Formula	System	Method	Remark	Result
clean Co(0001)	dicarbonyl(cyclopentadienyl)(ethyl)ruthenium adsorbed, 0.84 nm² surface unit cell	transition-state theory on optB88-vdW//r2SCAN+rVV10	not checked against measurements	Arrhenius desorption activation energy of the intact molecule at 250 °C 1.90 eV; log10 of the first-order rate constant for molecular desorption in s⁻¹ at 150 °C -3.2; log10 of the first-order rate constant for molecular desorption in s⁻¹ at 250 °C 1.2; log10 of the first-order rate constant for molecular desorption in s⁻¹ at 350 °C 4.1; log10 of the first-order rate constant for molecular desorption in s⁻¹ at 450 °C 6.2
hydroxylated monoclinic ZrO$_2$ ($\bar{1}$11) surface, 4.5 bridging OH/nm², with the reaction product of O-H* + MoO$_2$Br$_2$ → O-MoO$_2$Br* + HBr	H2 adsorbed, 1.33 nm² surface unit cell	transition-state theory on r2SCAN+rVV10	not checked against measurements	Arrhenius desorption activation energy of the intact molecule at 250 °C 0.09 eV; log10 of the attempt frequency for molecular desorption in s⁻¹ at 250 °C 13.9; log10 of the first-order rate constant for molecular desorption in s⁻¹ at 150 °C 12.8; log10 of the first-order rate constant for molecular desorption in s⁻¹ at 250 °C 13.0
α-cristobalite SiO$_2$(101) slab terminated with OCH$_3$ at 4.9 groups/nm²	MoOCl4 adsorbed, 1.63 nm² surface unit cell	transition-state theory on HSE06-D3(BJ)//r2SCAN+rVV10	not checked against measurements	Arrhenius desorption activation energy of the intact molecule at 250 °C 0.64 eV; log10 of the first-order rate constant for molecular desorption in s⁻¹ at 150 °C 9.7; log10 of the first-order rate constant for molecular desorption in s⁻¹ at 250 °C 11.2; log10 of the first-order rate constant for molecular desorption in s⁻¹ at 350 °C 12.2; log10 of the first-order rate constant for molecular desorption in s⁻¹ at 450 °C 12.8
clean TiN (100) facet	Mo(CO)6 adsorbed on a full inhibitor layer of benzaldehyde (bound by benzaldehyde → benzaldehyde*; 2.2 per nm²), 1.78 nm² surface unit cell	transition-state theory on r2SCAN+rVV10	not checked against measurements; its electronic state is in doubt; with estimated vibrations	Arrhenius desorption activation energy of the intact molecule at 250 °C 0.77 eV; log10 of the attempt frequency for molecular desorption in s⁻¹ at 250 °C 18.9; log10 of the first-order rate constant for molecular desorption in s⁻¹ at 150 °C 9.7; log10 of the first-order rate constant for molecular desorption in s⁻¹ at 250 °C 11.5; log10 of the first-order rate constant for molecular desorption in s⁻¹ at 350 °C 12.6
bare Cu(111)	(cyclopentadienyl)tris(dimethylamido)hafnium adsorbed on a full inhibitor layer of isopropanol (bound by iPrOH → C3H7O* + ½ H2; 3.4 per nm²), less one molecule per cell,, 1.48 nm² cell	transition-state theory on rev-vdW-DF2//r2SCAN+rVV10	not checked against measurements; with estimated vibrations	Arrhenius desorption activation energy of the intact molecule at 250 °C 0.82 eV; log10 of the first-order rate constant for molecular desorption in s⁻¹ at 150 °C 9.4; log10 of the first-order rate constant for molecular desorption in s⁻¹ at 250 °C 11.3; log10 of the first-order rate constant for molecular desorption in s⁻¹ at 350 °C 12.5
aminated monoclinic HfO2(001), with 3.8 bridging NH2 and 3.8 bridging OH per nm²	HfCl4 adsorbed on a full inhibitor layer of butanethiol (bound by BuSH + NH2* → C4H9S* + NH3; 3.8 per nm²), less one molecule per cell,, 1.06 nm² cell	transition-state theory on optB88-vdW//r2SCAN+rVV10	not checked against measurements; the slab has a lower form; with estimated vibrations	Arrhenius desorption activation energy of the intact molecule at 250 °C 2.01 eV; log10 of the first-order rate constant for molecular desorption in s⁻¹ at 150 °C -6.1; log10 of the first-order rate constant for molecular desorption in s⁻¹ at 250 °C -1.5; log10 of the first-order rate constant for molecular desorption in s⁻¹ at 350 °C 1.6
Si(100)-(2×1), with one OH and one H on each dimer, and every OH on the same side of the row	HfCl4 adsorbed on a full inhibitor layer of (dimethylamino)trimethylsilane (bound by SiMe3(NMe2) + H* → SiC3H9* + C2H7N; 3.4 per nm²), less one molecule per cell,, 1.18 nm² cell	transition-state theory on ωB97M-V//r2SCAN+rVV10	not checked against measurements; with estimated vibrations	Arrhenius desorption activation energy of the intact molecule at 250 °C 1.20 eV; log10 of the first-order rate constant for molecular desorption in s⁻¹ at 150 °C 3.9; log10 of the first-order rate constant for molecular desorption in s⁻¹ at 250 °C 6.6; log10 of the first-order rate constant for molecular desorption in s⁻¹ at 350 °C 8.5
amorphous WO3 with 4.1 OH per nm² (a model of tungsten's native oxide)	MoO2Cl2 adsorbed on a full inhibitor layer of butylphosphonic acid (bound by BuPO3H2 + OH* → PC4H10O3* + H2O; 1.4 per nm²), 1.46 nm² cell	transition-state theory on optB88-vdW//r2SCAN+rVV10	not checked against measurements; one patch of a glass that a learned potential made; with estimated vibrations	Arrhenius desorption activation energy of the intact molecule at 400 °C 0.71 eV; log10 of the first-order rate constant for molecular desorption in s⁻¹ at 250 °C 11.1; log10 of the first-order rate constant for molecular desorption in s⁻¹ at 400 °C 12.7
W(110), with half a layer of O in threefold hollows (2×1)	tricarbonyl(trimethylenemethane)ruthenium adsorbed on a full inhibitor layer of (dimethylamino)trimethylsilane (bound by SiMe3(NMe2) → SiC3H9* + C2H6N*; 1.2 per nm²), 1.70 nm² cell	transition-state theory on r2SCAN+rVV10	not checked against measurements; the inhibitors move aside, over an unknown barrier; with estimated vibrations	Arrhenius desorption activation energy of the intact molecule at 250 °C 0.87 eV; log10 of the attempt frequency for molecular desorption in s⁻¹ at 250 °C 19.6; log10 of the first-order rate constant for molecular desorption in s⁻¹ at 150 °C 9.3; log10 of the first-order rate constant for molecular desorption in s⁻¹ at 250 °C 11.3; log10 of the first-order rate constant for molecular desorption in s⁻¹ at 350 °C 12.6
a-MoO$_3$ with 4.1 OH/nm² (Mo native oxide model)	bis(ethylcyclopentadienyl)ruthenium adsorbed on a full inhibitor layer of butylphosphonic acid (bound by BuPO3H2 + OH* → PC4H10O3* + H2O; 3.4 per nm²), 1.46 nm² surface unit cell	transition-state theory on optB88-vdW//r2SCAN+rVV10	not checked against measurements; one patch of a glass that a learned potential made; with estimated vibrations	Arrhenius desorption activation energy of the intact molecule at 250 °C 0.84 eV; log10 of the first-order rate constant for molecular desorption in s⁻¹ at 150 °C 8.2; log10 of the first-order rate constant for molecular desorption in s⁻¹ at 250 °C 10.2; log10 of the first-order rate constant for molecular desorption in s⁻¹ at 350 °C 11.4
clean Mo(110)	MoF6 adsorbed on a full inhibitor layer of butanethiol (bound by BuSH → C4H9S* + ½ H2; 5.9 per nm²), 1.54 nm² surface unit cell	transition-state theory on optB88-vdW//r2SCAN+rVV10	not checked against measurements; each molecule is taken to wait as the bound ion; the adsorbed precursor is ionized, so this holds only at about one per cell; with estimated vibrations	Arrhenius desorption activation energy of the intact molecule at 400 °C 1.28 eV; log10 of the first-order rate constant for molecular desorption in s⁻¹ at 250 °C 3.0; log10 of the first-order rate constant for molecular desorption in s⁻¹ at 400 °C 5.8; log10 of the first-order rate constant for molecular desorption in s⁻¹ at 550 °C 7.5
amorphous Si3N4 with 4.3 NH2 and 4.3 NH per nm²	bis(ethylcyclopentadienyl)ruthenium adsorbed on a full inhibitor layer of (3-aminopropyl)triethoxysilane (bound by APTES → SiC9H22NO3* + H*; 1.7 per nm²), less one molecule per cell,, 1.16 nm² cell	transition-state theory on ωB97M-V//r2SCAN+rVV10	not checked against measurements; one patch of a glass that a learned potential made; the slab has a lower form; with estimated vibrations	Arrhenius desorption activation energy of the intact molecule at 250 °C 1.27 eV; log10 of the first-order rate constant for molecular desorption in s⁻¹ at 150 °C 3.1; log10 of the first-order rate constant for molecular desorption in s⁻¹ at 250 °C 6.0; log10 of the first-order rate constant for molecular desorption in s⁻¹ at 350 °C 7.9
clean Rh(111)	MoCl5 adsorbed on a full inhibitor layer of butanethiol (bound by BuSH → C4H9S* + ½ H2; 7.0 per nm²), 0.99 nm² surface unit cell	transition-state theory on optB88-vdW//r2SCAN+rVV10	not checked against measurements; its electronic state is in doubt; r2SCAN+rVV10's magnetism here may be an artefact; the adsorbed precursor is ionized, so this holds only at about one per cell; with estimated vibrations	Arrhenius desorption activation energy of the intact molecule at 400 °C 0.96 eV; log10 of the first-order rate constant for molecular desorption in s⁻¹ at 250 °C 7.6; log10 of the first-order rate constant for molecular desorption in s⁻¹ at 400 °C 9.7; log10 of the first-order rate constant for molecular desorption in s⁻¹ at 550 °C 11.0
Ru(0001), with a quarter layer of O in hcp hollows (2×2)	(cyclopentadienyl)tris(dimethylamido)hafnium adsorbed, 1.01 nm² cell	transition-state theory on rev-vdW-DF2//r2SCAN+rVV10	not checked against measurements; crowded by its periodic images; the adsorbed molecule has a nearly broken bond	Arrhenius desorption activation energy of the intact molecule at 250 °C 1.83 eV; log10 of the first-order rate constant for molecular desorption in s⁻¹ at 150 °C 1.9; log10 of the first-order rate constant for molecular desorption in s⁻¹ at 250 °C 6.1; log10 of the first-order rate constant for molecular desorption in s⁻¹ at 350 °C 8.9; log10 of the first-order rate constant for molecular desorption in s⁻¹ at 450 °C 11.0
Si0.5Ge0.5(100)-(2×1), with one H on each dimer atom	bis(cyclopentadienyl)ruthenium adsorbed, 1.22 nm² cell	transition-state theory on rev-vdW-DF2//r2SCAN+rVV10	not checked against measurements; one random arrangement of the alloy	Arrhenius desorption activation energy of the intact molecule at 250 °C 0.42 eV; log10 of the first-order rate constant for molecular desorption in s⁻¹ at 150 °C 11.2; log10 of the first-order rate constant for molecular desorption in s⁻¹ at 250 °C 12.2; log10 of the first-order rate constant for molecular desorption in s⁻¹ at 350 °C 12.8
Al$_2$O$_3$ (amorphous, bare surface)	tricarbonyl(trimethylenemethane)ruthenium adsorbed, 1.11 nm² surface unit cell	transition-state theory on rev-vdW-DF2//r2SCAN+rVV10	this method missed its lab check on desorption; one patch of a glass that a learned potential made; the adsorbed molecule has a nearly broken bond	Arrhenius desorption activation energy of the intact molecule at 250 °C 1.07 eV; log10 of the first-order rate constant for molecular desorption in s⁻¹ at 150 °C 5.3; log10 of the first-order rate constant for molecular desorption in s⁻¹ at 250 °C 7.8; log10 of the first-order rate constant for molecular desorption in s⁻¹ at 350 °C 9.4; log10 of the first-order rate constant for molecular desorption in s⁻¹ at 450 °C 10.6